Computed values

Mn5Fe4O12 (space group P-1) | r²SCAN+U | volume: 11.2 Å³ per atom
MnNiSi₂ (space group P2₁/m, monoclinic) | DFT-r2SCAN | volume: 12.5 Å³ per atom